Calculated properties

inverse trirutile V2WO6 by r²SCAN => formation energy per atom -2.54 eV atom⁻¹
MgMnO2 (space group C2/c) by PBE+U => formation energy per atom -2.44 eV atom⁻¹
Mn3Al (space group Pm-3m) by r²SCAN => formation energy per atom -0.14 eV atom⁻¹
Cs2KAs (space group P63/mmc) by GGA-PBE => formation energy per atom -0.25 eV atom⁻¹
LiRh2P2 (space group I4/mmm) by r²SCAN => formation energy per atom -0.81 eV atom⁻¹
Rb3MoI3Br3 (space group R3c) by r2SCAN+rVV10 => formation energy per atom -1.34 eV atom⁻¹
Ta4B3C (space group Cmcm) by GGA-PBE => formation energy per atom -0.74 eV atom⁻¹
TiMn6Sn4As2 (space group P6/mmm) by r²SCAN => formation energy per atom -0.16 eV atom⁻¹
K3NiO3 (space group P21/m) by r²SCAN => formation energy per atom -1.31 eV atom⁻¹
NaZnB2O4F (space group P21) by r2SCAN+rVV10 => formation energy per atom -2.37 eV atom⁻¹
Mn3GeN (space group I4/mcm) by r²SCAN => formation energy per atom -0.39 eV atom⁻¹
ilmenite silver antimonate (space group R-3) by optB86b-vdW => formation energy per atom -1.05 eV atom⁻¹
CsBaNb2S6 (space group P-3m1) by r²SCAN => formation energy per atom -1.53 eV atom⁻¹
Rb2LiGaF6 (space group R-3m) by GGA-PBE => formation energy per atom -2.82 eV atom⁻¹
Na10Mn13P12 (space group Pmm2) by r²SCAN => formation energy per atom -0.66 eV atom⁻¹
ScMgPt2 (space group Fm-3m) by r²SCAN => formation energy per atom -1.13 eV atom⁻¹